DFT results

Task: estimate the DD-PBE0 on HSE06 geometries result for As on Si's site next to vanadium (V, which isn't a vacancy) on Si's site in 4H-SiC (P63mc) (4H polytype, charge 0, spin 1, on the hexagonal site of Si and the quasi-cubic site of Si, about Cs symmetry, nucleus: Si with 4 C at 1.85 to 1.90 Å, 3.02 Å from the atom with the most spin, mean of 2 alike) (remark: the isotropic part lacks core polarization).
Answer: ²⁹Si isotropic hyperfine coupling constant -19.3 MHz and ²⁹Si anisotropic hyperfine parameter b (with A∥ = a + 2b) -0.95 MHz